Computed values

Q: What does PBEsol give for Zr2S3 in R-3?
A: The average volume per atom is 20.2 Å³/atom.